Simulation summary

compound	system	theory	remark	core-level C 1s binding-energy shift (relative to C bonded to H, 2 C and Ru in gaseous RuCp2) [eV]	initial-state part of the C 1s shift (relative to C bonded to H, 2 C and Ru in gaseous RuCp2) [eV]	final-state (screening) part of the C 1s shift (relative to C bonded to H, 2 C and Ru in gaseous RuCp2) [eV]
SiO2(101) (α-cristobalite, single SiOH: 4.9 nm⁻²)	C atom (in C5H5Ru; bonded to H, 2 C and Ru; one of 5 alike) of the adsorbed product of the step O-H* + RuCp2 → O-Ru(C5H5)* + CpH, coverage 0.61 per nm²	r²SCAN ΔSCF on r²SCAN+rVV10 geometries	not checked against measurements; the product may have lower forms	0.54	0.93	-0.39